Re_3 on clean ZrN(100), unreacted with the surface; RPBE (remark: the same calculation in r2SCAN+rVV10 missed its lab check; the program warned about an electronic state); energy of the heaped or upright form less the flat-lying form: 0.66 eV
an extra Ti atom in organosilicate glass (SiCOH) with CH2 as a quarter of its bridges, charge +1, Fermi level at mid-gap, mean over cells' lowest sites; r²SCAN+rVV10 on r²SCAN geometries (remark: not checked against measurements; the glass is a bond-switching model); solution energy (against bulk Ti): 1.39 eV; solution energy (against a free Ti atom): -3.49 eV
diffusion of the Al self-interstitial along the (01-12) twin boundary in corundum Al2O3, charge +3; DFT-r2SCAN (remark: this method missed its lab check; no finite-size charge correction); migration barrier (along [2-1-10]): 2.79 eV; migration barrier (along [01-1-1]): 2.20 eV; migration barrier in the easiest direction minus the bulk's: 0.79 eV
bare Mo(110), Cl atom (in Cl2W; bonded to W, and to 3 Mo of the surface) of reacted WCl6 (split into Cl2W (on Mo) and 4 × Cl (on Mo)), coverage 0.89 per nm²; RPBE ΔSCF on r²SCAN+rVV10 geometries (remark: not checked against measurements; other products may be lower); core-level Cl 2p3/2 binding-energy shift (relative to Cl bonded to W in gaseous WCl6, after adding the adsorbate-free surface's work function): -1.30 eV
ZrCl4 on the pristine SrO-terminated (001) surface of tetragonal SrTiO3, coverage 0.83 per nm², intact; ωB97M-V//r²SCAN+rVV10 (remark: not checked against measurements; the real surface's reconstruction is left out; a bond of the surface opens); adsorption energy (negative if bound): -4.80 eV
one substitutional Nb at a first-layer Si site on Ru/Si-terminated RuSi(110) with the CsCl structure; rev-vdW-DF2; height of Nb above the clean surface's top atoms: 0.11 Å; displacement of Nb from the lattice site: 0.11 Å; distance from Nb to the nearest Ru: 2.64 Å; distance from Nb to the nearest Si: 2.86 Å; Bader charge of Nb: 1.14 e; largest displacement of a host atom: 0.13 Å
amorphous oxide of In and Ga in the atomic ratio 1:1, Ga atom (bonded to 4 O; 3.60 Å from the defect) at an O vacancy with one H 2.1 Å away (charge -1; as H on metal; the missing O was bonded to 3 Ga; the metals nearest to the vacant site are Ga at 1.7 Å, In at 1.7 Å, Ga at 2.7 Å, Ga at 3.3 Å and Ga at 3.4 Å); HSE06 on r²SCAN geometries (remark: such values missed their lab check; a learned potential made the glass; metals trap two of the electrons, and in HSE06 such forms are almost never as stable as charge +1; includes a lasting rearrangement of the glass); quadrupole coupling C_Q of ⁷¹Ga: 14.7 MHz
GaSb (F-43m) at a substitutional Te doping level of 2.7×10²⁰ cm⁻³ (Sb-site dopant fraction x = 1.56%), periodic array of neutral dopants, at the undoped r2SCAN+rVV10 lattice, no spin-orbit coupling; LAK on r²SCAN geometries (remark: the same calculation in HSE06 missed its lab check; the sampled k-points may miss some valleys); rise of the absorption edge (undoped host with as many electrons in jellium): 0.384 eV; optical effective mass (undoped host with as many electrons in jellium): 0.162 m_e; unscreened plasma energy (undoped host with as many electrons in jellium): 1.53 eV
bare (-111) surface of monoclinic ZrO2, surface Zr atom (bonded to 6 O, and to N of the adsorbate; 1.1 Å below the adsorbate-free surface's top heavy atom; one of 4 alike) beside the adsorbed product of the step Hf(NMe2)3* → Hf(NMe2)2* + NMe2* (earlier: Hf(NMe2)4 dissociates at its bond to NMe2), coverage 0.75 per nm²; HSE06 ΔSCF on r²SCAN+rVV10 geometries (remark: its lab check passed, but had no case like this; the product may have lower forms; less sure for a transition metal in a compound); core-level Zr 3d5/2 binding-energy shift (relative to the substrate's own line): -0.12 eV
zinc-blende gallium phosphide [F-43m, cubic], Hg_Ga, net spin 1 μB at charge 0 and 0 μB at charge -1; HISS (remark: this method missed its lab check); transition level above valence band (0/-1): 0.22 eV; transition level below conduction band (0/-1): 2.32 eV
Hf0.5Zr0.5O2/SiO2 on Si(001), Zr atom (bonded to 6 O at 1.96 to 2.35 Å; 2.0 Å from the defect's centre; 0.3 Å into the amorphous SiO2 from the SiO2/Hf0.5Zr0.5O2 interface nearest the channel's lower face) at an O vacancy (charge 0; 0.1 Å into the amorphous SiO2 from the SiO2/Hf0.5Zr0.5O2 interface nearest the channel's lower face) in a stack; r²SCAN ΔSCF on HSE06 geometries (remark: atoms' shifts narrowly missed their lab check; one small model of the interface; without the defect, a final state kept from drawing electrons into an empty level; a final state kept from drawing electrons into an empty level); core-level Zr 3d binding-energy shift (relative to the same atom without the defect): -1.03 eV
ZrSiO4 (zirconium silicate) [I41/amd, tetragonal], H_i-V_O pair, charge -2, C1 symmetry, local vibrational mode: the only one, mainly a stretch of Zr-H; DFT-r2SCAN; harmonic wavenumber: 1659 cm-1; harmonic wavenumber (96-site cell, one k-point): 1673 cm-1; harmonic wavenumber (D in place of the defect's H): 1183 cm-1